Computed values

* one Rh atom on free-standing nanoporous graphene with a H-terminated one-ring pore (6 C atoms removed, 6 rim atoms each bonded to one H): HSE06+rVV10 on r2SCAN+rVV10 geometries (remark: not checked against measurements) out-of-plane migration barrier through the layer from the landing site 1.08 eV